With r2SCAN, we obtain for Heusler YPd₂Pb a reflectance (450 nm) of 28 %, a reflectance (550 nm) of 51 %, a reflectance (633 nm) of 66 % and a reflectance (650 nm) of 66 %. Calculations on tetragonal BaMgZn₂Al [I4mm, tetragonal] with r2SCAN yield a reflectance (450 nm) of 53 %, a reflectance (550 nm) of 60 %, a reflectance (633 nm) of 68 % and a reflectance (650 nm) of 67 %. Calculations on monoclinic Y₆Sb₃As₂Te [C2/m, monoclinic] with r2SCAN+rVV10 yield a reflectance (450 nm) of 35 %, a reflectance (550 nm) of 37 %, a reflectance (633 nm) of 37 % and a reflectance (650 nm) of 37 %. With r2SCAN, we obtain for ScAgAuZn [F-43m] a reflectance (450 nm) of 34 %, a reflectance (550 nm) of 47 %, a reflectance (633 nm) of 65 % and a reflectance (650 nm) of 69 %. Calculations on tetragonal TaPd₆Au [P4/mmm, tetragonal] with r2SCAN yield a reflectance (450 nm) of 63 %, a reflectance (550 nm) of 65 %, a reflectance (633 nm) of 65 % and a reflectance (650 nm) of 64 %. With r2SCAN, we obtain for cubic Cu₂CoGa [F4̄3m, cubic] a reflectance (450 nm) of 59 %, a reflectance (550 nm) of 60 %, a reflectance (633 nm) of 69 % and a reflectance (650 nm) of 70 %. With r2SCAN, we obtain for Sc5RhCu4 [P4/mmm] a reflectance (450 nm) of 30 %, a reflectance (550 nm) of 37 %, a reflectance (633 nm) of 49 % and a reflectance (650 nm) of 51 %. With r2SCAN, we obtain for orthorhombic Zn₃Al₂ [Fddd, orthorhombic] a reflectance (450 nm) of 86 %, a reflectance (550 nm) of 83 %, a reflectance (633 nm) of 79 % and a reflectance (650 nm) of 78 %. Calculations on CaMgIn [Pnma] with r2SCAN yield a reflectance (450 nm) of 59 %, a reflectance (550 nm) of 63 %, a reflectance (633 nm) of 65 % and a reflectance (650 nm) of 64 %. With r2SCAN, we obtain for La2Cu4AlSn3 [P-4m2] a reflectance (450 nm) of 47 %, a reflectance (550 nm) of 51 %, a reflectance (633 nm) of 50 % and a reflectance (650 nm) of 50 %. With r2SCAN+rVV10, we obtain for tetragonal Bi₂Cu₂ScO₄Te₂ [I4/mmm, tetragonal] a reflectance (450 nm) of 33 %, a reflectance (550 nm) of 27 %, a reflectance (633 nm) of 23 % and a reflectance (650 nm) of 21 %. Calculations on hexagonal Sc₄InC₂Bi [P6̄m2, hexagonal] with r2SCAN yield a reflectance (450 nm) of 40 %, a reflectance (550 nm) of 49 %, a reflectance (633 nm) of 49 % and a reflectance (650 nm) of 49 %.